Computed values

The point defect Ge_C in 3C-SiC (space group F-43m) was studied in DD-RSH-CAM, where its shortest Ge–Si bond length, q = +2 equals 2.20 Å, its off-centre displacement of the Ge atom at charge +2 equals 0.04 Å, its shortest Ge–Si bond length, q = +1 equals 2.18 Å and its off-centre displacement of the Ge atom at charge +1 equals 0.05 Å.